Computed values

Calculations on S at the (10-12)[1-210] symmetric tilt grain boundary of hcp Ru (substituting on the most compressed Ru site, one solute atom per 0.69 nm²) with r2SCAN (remark: this method missed its lab check) yield a solute binding energy relative to a substitutional site in bulk Ru, negative if bound of -1.46 eV.